We ran r2SCAN on HSE06 geometries on Lu on Hf's site next to Sn on Hf's site in monoclinic HfO2 [P21/c] (charge 0, spin 1/2, about C1 symmetry) and found that its sum of Hf atomic spin populations is -0.02 electrons, its sum of Lu atomic spin populations is 0.01 electrons, its sum of O atomic spin populations is 1.01 electrons and its sum of Sn atomic spin populations is -0.01 electrons.